Simulation summary

amorphous HfO2 with 6.7 OH per 100 Å² of surface, tetrakis(dimethylamido)hafnium adsorbed on a full inhibitor layer of pyrrole (bound by pyrrole + OH* → C4H4N* + H2O; 3.3 per nm²), less one molecule per cell,, 1.19 nm² surface unit cell
functional: rev-vdW-DF2//r2SCAN+rVV10
remark: not checked against measurements; one patch of a glass that a learned potential made
energy of molecular adsorption, with negative values meaning bound: -0.92 eV

bare Ru(0001), (cyclopentadienyl)trimethoxohafnium adsorbed, 1.01 nm² cell
functional: r2SCAN+rVV10
energy of molecular adsorption, with negative values meaning bound: -3.01 eV

amorphous SiO2 with 4.1 OH per 100 Å² of surface, MoF6 adsorbed on a full inhibitor layer of bis(dimethylamino)dimethylsilane (bound by SiMe2(NMe2)2 + H* → SiC4H12N* + C2H7N; 2.1 per nm²), 1.45 nm² surface unit cell
functional: optB88-vdW//r2SCAN+rVV10
remark: not checked against measurements; one patch of a glass that a learned potential made; the slab has a lower form
energy of molecular adsorption, with negative values meaning bound: -0.82 eV

clean W(110), (cyclopentadienyl)tris(dimethylamido)hafnium adsorbed on a full inhibitor layer of 1-hexyne (bound by BuCCH → C6H9* + ½ H2; 5.4 per nm²), 1.48 nm² surface unit cell
functional: r2SCAN+rVV10
remark: not checked against measurements
energy of molecular adsorption, with negative values meaning bound: -0.64 eV

clean TiN(100) surface, tricarbonyl(2,3-dimethylbutadiene)ruthenium adsorbed on a full inhibitor layer of aniline (bound by aniline → C6H6N* + ½ H2; 4.5 per nm²), less one molecule per cell,, 1.78 nm² surface unit cell
functional: rev-vdW-DF2//r2SCAN+rVV10
remark: not checked against measurements
energy of molecular adsorption, with negative values meaning bound: -0.26 eV

pristine Si0.5Ge0.5(100) with tilted dimers in a p(2×2) arrangement, SiHCl3 adsorbed, 1.22 nm² surface unit cell
functional: rev-vdW-DF2//r2SCAN+rVV10
remark: not checked against measurements; one random arrangement of the alloy
energy of molecular adsorption, with negative values meaning bound: -0.40 eV

amorphous Al2O3 with 7.2 OH per 100 Å² of surface, HfCl4 adsorbed on a full inhibitor layer of acetylacetone (enol) (bound by Hacac + OH* → C5H7O2* + H2O; 3.6 per nm²), 1.11 nm² surface unit cell
functional: rev-vdW-DF2//r2SCAN+rVV10
remark: not checked against measurements; one patch of a glass that a learned potential made; the slab has a lower form
energy of molecular adsorption, with negative values meaning bound: -1.42 eV

amorphous Ta2O5 with 4.7 OH per 100 Å² of surface, bis(ethylcyclopentadienyl)ruthenium adsorbed on a full inhibitor layer of bis(dimethylamino)dimethylsilane (bound by SiMe2(NMe2)2 + H* → SiC4H12N* + C2H7N; 3.1 per nm²), less one molecule per cell,, 1.27 nm² surface unit cell
functional: HSE06-D3(BJ)//r2SCAN+rVV10
remark: not checked against measurements; one patch of a glass that a learned potential made; the slab has a lower form
energy of molecular adsorption, with negative values meaning bound: -0.81 eV

clean Mo(110), MoO2Cl2 adsorbed on a full inhibitor layer of (diethylamino)trimethylsilane (bound by SiMe3(NEt2) → C4H10N* + SiC3H9*; 1.3 per nm²), 1.54 nm² surface unit cell
functional: optB88-vdW//r2SCAN+rVV10
remark: not checked against measurements
energy of molecular adsorption, with negative values meaning bound: -1.22 eV

hydroxylated m-ZrO2(-111), bridging OH coverage 4.5 nm⁻², bis(ethylcyclopentadienyl)ruthenium adsorbed on a full inhibitor layer of butanethiol (bound by BuSH + OH* → C4H9S* + H2O; 3.0 per nm²), 1.33 nm² surface unit cell
functional: r2SCAN+rVV10
remark: not checked against measurements
energy of molecular adsorption, with negative values meaning bound: -0.90 eV

clean Cu(111), (cyclopentadienyl)tris(dimethylamido)hafnium adsorbed on a full inhibitor layer of butyl(dimethylamino)dimethylsilane (bound by SiMe2(nBu)(NMe2) → SiC8H20N* + ½ H2; 1.3 per nm²), 1.48 nm² surface unit cell
functional: rev-vdW-DF2//r2SCAN+rVV10
remark: not checked against measurements
energy of molecular adsorption, with negative values meaning bound: -0.79 eV

amorphous Si3N4 film surface with NH2 and NH site densities of 4.3 and 4.3 nm⁻², respectively, (cyclopentadienyl)tris(dimethylamido)zirconium adsorbed, 1.16 nm² surface unit cell
functional: HSE06-D3(BJ)//r2SCAN+rVV10
remark: not checked against measurements; one patch of a glass that a learned potential made; the slab has a lower form
energy of molecular adsorption, with negative values meaning bound: -1.22 eV

amorphous WO3 with 4.1 OH per nm² (a model of tungsten's native oxide), MoCl5 adsorbed on a full inhibitor layer of butylphosphonic acid (bound by BuPO3H2 + OH* → PC4H10O3* + H2O; 1.4 per nm²), 1.46 nm² cell
functional: r2SCAN+rVV10
remark: not checked against measurements; one patch of a glass that a learned potential made
energy of molecular adsorption, with negative values meaning bound: -0.96 eV